Calculated properties

With WC+SOC, we obtain for AlAuB4 [P6/mmm] (at 9 GPa) an average DOS within approximately ±0.2 eV of the Fermi level of 0.129 states/eV per atom.
With LAK, we obtain for Hf3Rh2PdAl3 [P-62m] (-2% biaxial strain in the (0001) plane) an average DOS within approximately ±0.2 eV of the Fermi level of 0.420 states/eV per atom.
Calculations on Y2PdAu3Ga4 [P-4m2] with HSE12s yield an average DOS within approximately ±0.2 eV of the Fermi level of 0.401 states/eV per atom.
Calculations on trigonal TiVCSi [P-3m1] (-0.8% uniaxial strain along [0001]) with r²SCAN+rVV10 yield an average DOS within approximately ±0.2 eV of the Fermi level of 0.421 states/eV per atom, a ΔE vs. the undeformed cell of 0.613 meV per atom and a σ (uniaxial, tension positive) of -2.359 GPa.
Calculations on TaCoNi2Al4 [P4/mmm] with LAK yield an average DOS within approximately ±0.2 eV of the Fermi level of 0.383 states/eV per atom, a spin polarisation in the vicinity of the Fermi level of -7.43 % and a largest on-site spin moment of 1.575 μ_B.
With HSEsol, we obtain for SnSi8C [R3m] (-2.4% uniaxial strain along [11-20]) an average DOS within approximately ±0.2 eV of the Fermi level of 0.098 states/eV per atom, a ΔE vs. the undeformed cell of 3.932 meV per atom and a σ (uniaxial, tension positive) of -3.188 GPa.
Calculations on cubic Ti3ZrO (titanium zirconium oxide) [Pm-3m] with rMS-RPBEl yield an average DOS within approximately ±0.2 eV of the Fermi level of 0.739 states/eV per atom.
With SG4, we obtain for ZrIrCo [Imma] an average DOS within approximately ±0.2 eV of the Fermi level of 1.152 states/eV per atom.
With AM05, we obtain for tetragonal CdCrRh2 intermetallic [P4/mmm] an average DOS within approximately ±0.2 eV of the Fermi level of 0.818 states/eV per atom and an average v_F of 4.139 10⁵ m/s.
Calculations on rhombohedral ZnAl2C (zinc aluminum carbide) [R-3m] with GGA-PBEsol yield an average DOS within approximately ±0.2 eV of the Fermi level of 0.245 states/eV per atom and an average v_F of 5.920 10⁵ m/s.
With PBEsol+SOC, we obtain for MoP [P-6m2] (+1% biaxial strain in the (11-20) plane) an average DOS within approximately ±0.2 eV of the Fermi level of 0.391 states/eV per atom, an average v_F of 6.201 10⁵ m/s, a ΔE vs. the undeformed cell of 4.292 meV per atom and a half-trace of the in-plane stress tensor (compression negative) of 4.756 GPa.
Calculations on AuPd3 [Cmmm] (at 6 GPa) with OFR2 yield an average DOS within approximately ±0.2 eV of the Fermi level of 1.421 states/eV per atom and an average v_F of 2.838 10⁵ m/s.
Calculations on Nb3CrAl2C2 [P3m1] with GGA-PBEsol yield an average DOS within approximately ±0.2 eV of the Fermi level of 0.436 states/eV per atom, a G_VRH of 122.3 GPa, a Young's modulus (Voigt–Reuss–Hill average) of 301.1 GPa, an elastic stiffness constant C11 of 335.9 GPa, an elastic stiffness constant C12 of 97.80 GPa and an elastic stiffness constant C13 of 126.5 GPa.
With optB88-vdW, we obtain for Ca3Y [Cmmm] (at 2 GPa) an average DOS within approximately ±0.2 eV of the Fermi level of 1.782 states/eV per atom and an average v_F of 1.510 10⁵ m/s.
With vdW-DF-cx, we obtain for B2 HfIr [Pm-3m] an average DOS within approximately ±0.2 eV of the Fermi level of 0.878 states/eV per atom and an average v_F of 5.959 10⁵ m/s.
Calculations on NiTeBr [R3m] with r²SCAN+rVV10 (remark: doubtful: a missing or small moment may come from starting with too little spin, or none) yield an average DOS within approximately ±0.2 eV of the Fermi level of 0.769 states/eV per atom and an average v_F of 3.343 10⁵ m/s.
Calculations on tetragonal Tl2BaPtO4 (thallium barium platinum oxide) [I-4m2] with optB88-vdW (remark: doubtful: a missing or small moment may come from starting with too little spin, or none) yield an average DOS within approximately ±0.2 eV of the Fermi level of 1.243 states/eV per atom.
Calculations on Mn2CoIn [F-43m] (+2.4% biaxial strain in the (001) plane) with GGA-PBEsol (remark: doubtful) yield an average DOS within approximately ±0.2 eV of the Fermi level of 0.687 states/eV per atom, an average v_F of 1.873 10⁵ m/s, a spin polarisation in the vicinity of the Fermi level of -2.60 %, a largest on-site spin moment of 3.153 μ_B, an E_MCA (positive: easy axis, negative: easy plane) of -0.033 meV per atom and an E_MCA/V (easy axis positive) of -0.396 MJ/m³.
Calculations on rhombohedral NbSnPtSe6 (niobium tin platinum selenide) [R3] (at 1 GPa) with r²SCAN+rVV10 yield an average DOS within approximately ±0.2 eV of the Fermi level of 0.387 states/eV per atom.
Calculations on Ta3Zr2CN4 [P3m1] (on the lattice of Ta3Nb2CN4) with SG4 yield an average DOS within approximately ±0.2 eV of the Fermi level of 0.466 states/eV per atom.
With HSE, we obtain for monoclinic Nb2Se3 (niobium selenide) [P21/m] (+1.5% shear strain between [001] and [010]) an average DOS within approximately ±0.2 eV of the Fermi level of 0.271 states/eV per atom, a ΔE vs. the undeformed cell of 0.768 meV per atom and a shear component of the stress tensor of 0.803 GPa.
Calculations on orthorhombic Al4Ir3RhCo2 intermetallic [Amm2] with optB88-vdW+SOC yield an average DOS within approximately ±0.2 eV of the Fermi level of 0.656 states/eV per atom.
With LAK, we obtain for Hf2VWC4 [C2/m] (on the lattice of Hf2NbWC4) an average DOS within approximately ±0.2 eV of the Fermi level of 0.369 states/eV per atom.
Calculations on HfCr3C2N2 [R-3m] with PBEsol+SOC (remark: not the ground state) yield an average DOS within approximately ±0.2 eV of the Fermi level of 0.847 states/eV per atom, a largest on-site spin moment of 2.285 μ_B and a maximum absolute local orbital moment of 0.034 μ_B.
Calculations on tetragonal V2Sn intermetallic [I4/mmm] with vdW-DF-C09 yield an average DOS within approximately ±0.2 eV of the Fermi level of 0.659 states/eV per atom and an average v_F of 3.358 10⁵ m/s.
With vdW-DF-cx, we obtain for tetragonal Nb5Te2 (niobium telluride) [I4/mmm] (-1% biaxial strain in the (001) plane) an average DOS within approximately ±0.2 eV of the Fermi level of 0.847 states/eV per atom.
Calculations on tetragonal Pd4Cu3Ge (palladium copper germanide) [I4/mmm] (+1.2% biaxial strain in the (001) plane) with GGA-PBEsol yield an average DOS within approximately ±0.2 eV of the Fermi level of 0.324 states/eV per atom, a ΔE vs. the undeformed cell of 2.087 meV per atom and a half-trace of the in-plane stress tensor (compression negative) of 2.224 GPa.
With LDA, we obtain for LuYAl6 [P4/mmm] an average DOS within approximately ±0.2 eV of the Fermi level of 0.343 states/eV per atom.
Calculations on Ag4Al3 [I4mm] (+2.4% biaxial strain in the (001) plane, other dimensions held) with AM05 (remark: doubtful) yield an average DOS within approximately ±0.2 eV of the Fermi level of 0.406 states/eV per atom.
Calculations on trigonal AsSe2 [P-3m1] with HSE12s yield an average DOS within approximately ±0.2 eV of the Fermi level of 0.541 states/eV per atom.
Calculations on rhombohedral AgTmS2 (silver thulium sulfide) [R-3m] (on the lattice of KTmS2) with LDA (VWN) yield an average DOS within approximately ±0.2 eV of the Fermi level of 3.773 states/eV per atom, an average v_F of 0.421 10⁵ m/s, a spin polarisation in the vicinity of the Fermi level of -90.22 % and a largest on-site spin moment of 1.564 μ_B.
With rSCAN, we obtain for cubic WC (tungsten carbide) [P213] an average DOS within approximately ±0.2 eV of the Fermi level of 0.442 states/eV per atom and a relative total energy (P4/nmm phase taken as zero) of 541.6 meV per atom.